First-principles data

Q: What does GGA-PBEsol give for Zn₂GeSiSb₄ (I4̄)?
A: The elastic constant C44 is 39.41 GPa, the Poisson's ratio (Hill average) is 0.264, the longitudinal speed of sound in a polycrystal is 4.194 km/s, the transverse speed of sound in a polycrystal is 2.374 km/s and the elastic Debye temperature is 260.3 K.